monoclinic hafnium dioxide, Nb-Mg pair (NbHf–MgHf), charge 0, spin 1/2, about C1 symmetry, nucleus: Hf with 7 O at 2.06 to 2.23 Å, 2.23 Å from the atom with the most spin / DD-PBE0 on HSE06 geometries (remark: this charge is never the stable one; the isotropic part lacks core polarization) / A_iso(¹⁷⁷Hf) -16.6 MHz / ¹⁷⁷Hf dipolar HFC A_dip (A∥ = A_iso + 2A_dip) -0.57 MHz
HfZrO₄ (HZO) in No. 7, Y at the Zr position (YZr), polar orthorhombic phase, Hf and Zr in alternate (001) planes, charge +1, spin 1, about C1 symmetry, nucleus: Hf with 7 O at 2.05 to 2.22 Å, 3.69 Å from the atom with the most spin / r²SCAN on HSE06 geometries (remark: a lower, rearranged state exists; the isotropic part lacks core polarization) / A_iso(¹⁷⁷Hf) -10.5 MHz / ¹⁷⁷Hf dipolar HFC A_dip (A∥ = A_iso + 2A_dip) 0.30 MHz